Simulation summary

An O atom (bonded to 2 In and 2 Zn; 3.18 Å from the defect) at an O vacancy (charge 0; the missing O was bonded to 1 In, 1 Ga and 2 Zn; nearest metals Ga at 1.7 Å, Zn at 1.9 Å, Zn at 2.0 Å, In at 2.9 Å and Ga at 3.2 Å) in amorphous In-Ga-Zn-O (In:Ga:Zn = 4:2:3) was studied in HSE06 on r²SCAN geometries (remark: such values missed their lab check; a learned potential made the glass), where its ¹⁷O C_Q equals 2.68 MHz.

An O atom (bonded to 4 Zn; 3.25 Å from the defect) at interstitial H (charge -1; as a hydroxyl; nearest metals Zn at 2.2 Å, Zn at 2.4 Å, Zn at 2.4 Å, Zn at 2.4 Å and Zn at 2.4 Å) in amorphous InZnO_x (In/Zn = 1/3) was studied in HSE06 on r²SCAN geometries (remark: such values missed their lab check; a learned potential made the glass; it may ionize in a larger cell; metals trap two of the electrons, and in HSE06 such forms are almost never as stable as charge +1), where its ¹⁷O C_Q equals 2.03 MHz.

Within r²SCAN with semicore states, an O atom (bonded to 2 In and 1 Ga at 1.83 to 2.28 Å) in amorphous In-Ga-Zn-O (In:Ga:Zn = 3:1:2) (melt-quench model no. 7, without defects) (remark: such values missed their lab check; a learned potential made the glass) is found to have a ¹⁷O C_Q of 4.80 MHz.

Within HSE06 on r²SCAN geometries, an O atom (bonded to 3 In and 1 Ga; 3.35 Å from the defect) at an O vacancy holding two H (charge +2; as one H on metal and a hydroxyl; the missing O was bonded to 3 In and 1 Zn; nearest metals In at 1.9 Å, In at 2.3 Å, Zn at 2.6 Å, In at 2.8 Å and In at 3.4 Å) in amorphous In-Ga-Zn-O (In:Ga:Zn = 10:1:1) (remark: such values missed their lab check; a learned potential made the glass) is found to have a ¹⁷O C_Q of 2.21 MHz.